Calculated properties

Formula, Space group, Case, Functional, Result
Mg5Ag6Pb, "C2/m, monoclinic", -, HSE12s, average DOS within approximately ±0.4 eV of the Fermi level 0.233 states/eV per atom
Cs2LiBi, Cmcm, "neutral Li interstitial, 32-atom cell, from the pure elements", r2SCAN, energy of formation 1.02 eV
ordered Ba0.5Ca0.5PtGa, "P-3m1, trigonal", "neutral vacant Ca site (VCa), 24-atom supercell", PBEsol, average DOS within approximately ±0.4 eV of the Fermi level 0.577 states/eV per atom
La2Ir4AlSn3, "P-4m2, tetragonal", "neutral H interstitial defect (H_i), 30-atom supercell", r2SCAN, largest atomic shift in the host crystal 0.118 Å